Simulation summary

| Formula | Space group | Case | Method | Remark | Shortest Ta–Al bond length at peak stress among bonds present in the unstrained crystal [angstrom] | Length of the longest original Ta–Al bond at the stress maximum [angstrom] | Shortest Al–Al bond length at peak stress among bonds present in the unstrained crystal [angstrom] | Length of the longest original Al–Al bond at the stress maximum [angstrom] |
|---|---|---|---|---|---|---|---|---|
| TaAl3 | I4/mmm | D022 structure, under a constant hydrostatic tension of 2 GPa, in shear on (001) along [010], other stresses relaxed, stress and strain counted from the hydrostatic state | r2SCAN | past the first instability in r2SCAN | 2.67 | 3.59 | 2.63 | 3.41 |